## HfO2 (Pca2₁) doped with Ti at 6.25% of the cation sublattice, biaxially strained (-3%) (001) film, one Hf30Ti2O64 special quasi-random supercell, monodomain state, direction 1 the long axis and direction 3 the polar axis, with P measured from fluorite
DFT-LDA results
remark: not checked against measurements
C11: 519 GPa
C22: 423 GPa
C33: 453 GPa
C23: 174 GPa
C13: 169 GPa
C12: 241 GPa

## (101)-oriented α-cristobalite SiO2 with 4.9 × 10¹⁴ surface F atoms/cm², surface Si atom (bonded to F and 3 O, and to N of the adsorbate; 1.2 Å below the adsorbate-free surface's top heavy atom) beside intact adsorbed pyridine, coverage 0.61 × 10¹⁴ cm⁻²
r2SCAN ΔSCF on r2SCAN+rVV10 geometries results
remark: its lab check passed, but had no case like this
Si 2p3/2 core-electron binding energy (CEBE) from the adsorbate-free substrate's vacuum level on a scale anchored to one measured line: 109.68 eV
ΔE_B(Si 2p3/2) relative to the substrate line: -0.10 eV
initial-state contribution to the Si 2p3/2 core-level shift relative to the substrate peak: 0.05 eV
final-state (screening) contribution to the Si 2p3/2 binding energy shift from the substrate line: -0.15 eV

## amorphous Al2O3 with 7.2 F atoms/nm², C atom (bonded to O and Co; C-O 1.15 Å, C-Co 1.73 Å) of intact adsorbed CoCp(CO)2, coverage 0.90 × 10¹⁴ cm⁻²
HSE06 ΔSCF on r2SCAN+rVV10 geometries results
remark: not checked against measurements; one small patch, and a learned potential made the glass; the surface is metastable, as it has a lower form; a bond of the surface opens
core-level C 1s binding-energy shift (relative to C bonded to O and Co in gaseous CoCp(CO)2): 0.68 eV

## F⁻-mediated Si–N bond scission in aqueous solution at a Si(OH)-NH vertex of the Si4(NH)6 cage (silicon nitride cluster model, H on the other vertices), 3 extra explicit H2O, [etchant] = 1 M, associative alternative to the lowest pathway found
LC-ωPBE-D3(BJ)/SMD//B3LYP-D4 results
remark: this method missed its lab check; ωB97M-V's Si-N barriers are far below those from measured etch rates
Gibbs free energy of activation ΔG‡ at 25 °C for the greatest climb from the reactants or any previously reached minimum: 53.7 kJ mol⁻¹